{"compound": "Lu2Se3", "space_group": "R-3m", "system": "lattice fixed to that of Lu2S3", "method": "r2SCAN+D3(BJ)", "mean distance to the nearest neighbour [Å]": 2.688, "mean distance from the Se site to its first shell of neighbours [Å]": 2.759}
{"compound": "RhPt5", "space_group": "P4/mmm", "system": "biaxially strained by +3% in the (001) plane", "method": "PET-OMat-S (machine-learned potential)", "volume [Å³ per atom]": 15.6}
{"compound": "ordered Pb2MgSe1.5Te1.5", "space_group": "Cm", "system": "under 1.5 GPa", "method": "CHGNet 0.3.0 (machine-learned potential)", "volume [Å³ per atom]": 28.7}
{"compound": "YAuO2", "space_group": "P63/mmc", "method": "PBEsol", "remark": "without LO-TO splitting", "top optical phonon [cm⁻¹]": 684}
{"compound": "ordered In0.25Ga0.375Al0.375As", "space_group": "P3m1", "system": "P3m1 configuration, 30% heteroatomic pairs", "method": "HSE06", "energy of formation [eV per atom]": -0.48}
{"compound": "ordered Sc0.25Al0.75N", "space_group": "R3m", "system": "biaxially strained by -0.75% in the (11-20) plane", "method": "PBEsol", "hole mass (harmonic mean over directions) [m_e]": 1.063, "energy relative to the unstrained cell [meV/atom]": 1.591, "mean in-plane stress, positive in tension [GPa]": -2.848}
{"compound": "Ga3B3As4Bi2", "space_group": "P3m1", "method": "r2SCAN+D3(BJ)", "remark": "doubtful: it includes the strain energy of another functional's geometry", "energy of formation [eV per atom]": 0.11}
{"compound": "Lu2S3", "space_group": "Pnma", "method": "r2SCAN", "longest distance from S to its first shell of neighbours [Å]": 2.806}
{"compound": "ZnNi2Br6", "space_group": "P-31m", "system": "lattice fixed to that of CdNi2Br6", "method": "SCAN", "largest spin moment on one atom [μB]": 1.558}
{"compound": "Co6BSiGe", "space_group": "P-6", "system": "FM spin arrangement", "method": "WC", "theoretical band gap [eV]": 0.00}
{"compound": "Pd2In3Bi", "space_group": "Fmm2", "method": "PBEsol", "energy of formation [eV per atom]": -0.37}
{"compound": "LuSe5", "space_group": "Cmcm", "system": "biaxially strained by +1.5% in the (010) plane", "method": "rev-vdW-DF2", "volume [Å³ per atom]": 27.1}
{"compound": "anti-Ruddlesden–Popper Ca4Bi2O", "system": "+1.2% shear, axes [001] and [100]", "method": "r2SCAN", "hole mass (harmonic mean over directions) [m_e]": 0.229, "energy relative to the unstrained cell [meV/atom]": 0.343, "shear stress [GPa]": 0.340}
{"compound": "CdSn5Te6", "space_group": "C2/m", "system": "biaxially strained by +2% in the (001) plane", "method": "BEEF-vdW", "volume [Å³ per atom]": 34.0}
{"compound": "CoNi2Si4", "space_group": "R-3m", "method": "r2SCAN", "bulk modulus [GPa]": 176}
{"compound": "Na5InF8", "space_group": "C2/m", "method": "PBEsol", "remark": "doubtful: it relaxed to a cell whose proportions differ from the given one's by over 8%", "energy of formation [eV per atom]": -2.66}